Computed values

NiCuAl2 (P4/mmm), (110) surface plane, slab thickness = 8.2 Å
functional: GGA-PBEsol
surface energy: 1.51 J/m²

Al3AsSb2 (Imm2), (010) surface, 6.4 Å film
functional: GGA-PBEsol
surface energy: 0.70 J/m²

CoNi2Si6 (I4/mmm), (100) surface plane, slab thickness = 5.7 Å
functional: r²SCAN
remark: doubtful: it includes the strain energy of another functional's geometry
surface energy: 1.73 J/m²

cadmium monoxide (F-43m), (110) surface plane, slab thickness = 3.6 Å
functional: MACE-MPA-0 (machine-learned potential)
surface energy: 0.58 J/m²
experimental value: CdO (Fm-3m): mean surface energy 0.5 J/m² (rough surface enthalpy from heat of dissolution of powder, heat of solution calorimetry)